Computed values

elementary step SiH3Cl* → SiH3* + Cl* on tetragonal MoSi2(112) (Si termination) with CO pre-adsorbed at 9.7 per nm², slab cell with a surface area of 1.24 nm² by harmonic transition-state theory on rev-vdW-DF2 (remark: this method missed its lab check on clean surfaces' barriers; the layer has a lower arrangement that the search missed; the surface itself rearranges; counts from the reactant's rearranged layer; the top may be too high, as its layer is in a higher form than the reactant's; may include a further rebuilding of the surface; only an estimate, as no saddle converged) -> base-10 logarithm of the reaction probability per incident gas molecule at 300 °C, if not blocked by the layer -18.6